Calculated properties

| Formula | Space group | System | Method | Remark | Result |
|---|---|---|---|---|---|
| RhSbP | P21/c | - | HSE06 hybrid DFT | - | calculated least direct gap 0.86 eV; calculated band gap with spin-orbit coupling 0.72 eV |
| (100) Mg2RhTiTaO8 surface | C2, No. 5 | slab: large | the study of adsorption in HSE06 (starting from r2SCAN's structures) | at this coverage | adsorption energy of OH by HSE06 1.65 eV |
| (107) Pd2Al5 surface | I4/mmm, No. 139 | - | DFT (PBEsol) | - | work function 4.50 eV |
| Ti2Co3Si | R-3m, No. 166 | - | r2SCAN meta-GGA | - | density 6.89 g/cm³; energy above competing phases 107 meV/atom; cohesive energy 5.19 eV/atom; states at Fermi level 0.70 per eV per atom |
| TiReN3 | Cmcm, No. 63 | - | r2SCAN meta-GGA | - | formation energy -0.71 eV per atom |
| Ni3Th9O16 | P-3m1, No. 164 | - | r2SCAN meta-GGA | - | shear modulus 75 GPa; Young's modulus 198 GPa |
| Na10H(CH3)(CN2)4 | P-1, No. 2 | - | HSE06 hybrid DFT | - | calculated least direct gap 4.85 eV |
| Co3AlSi4 | R-3m, No. 166 | - | r2SCAN meta-GGA | - | bulk modulus 195 GPa |
| (10-10) Ba3Th2Ge3 surface | P63/mcm, No. 193 | - | r2SCAN+rVV10 | - | surface energy 0.42 J/m² |
| Rb5NaAl3O3(BO3)3 | P1, No. 1 | - | r2SCAN meta-GGA | - | net magnetic moment 0.00 μB per atom |
| BaAlGeN3 | Pmc21 | (110) surface | r2SCAN meta-GGA | - | semilocal ionisation energy 2.60 eV; semilocal electron affinity -0.06 eV |
| Na5CuHf3Te3O18 | P-1, No. 2 | - | HSE06 hybrid DFT | - | calculated band gap 2.28 eV |
| Be2TiN2 | P63/mmc, No. 194 | - | r2SCAN meta-GGA | - | calculated band gap 0.82 eV |
| Ag2HfI2Cl4 | P-1, No. 2 | - | r2SCAN+rVV10 | - | net magnetic moment 0.00 μB per atom |
| Ba2La2Si2O9 | P21/c, No. 14 | - | r2SCAN meta-GGA | - | net magnetic moment 0.00 μB per atom |
| Mg12Zn3GeSe16 | I-43m | (110) surface | r2SCAN meta-GGA | perhaps lowered by a distortion | surface energy 0.72 J/m² |